Calculated properties

Formula & Space group & System & Functional & Result \\
\hline
Zn₃CdO₄ & No. 156 & lithium substitutional on zinc (LiZn) (site 2 of 3), 1 in 12 & DFT (PBE) & energy of substitution 0.3 eV \\
Zr₄Hf & No. 187 & neutral zirconium on the hafnium site (ZrHf), 40-atom cell & DFT (r2SCAN) & average nearest-neighbor outward relaxation at the defect site 0.006 angstrom; maximum host-atom displacement 0.013 angstrom \\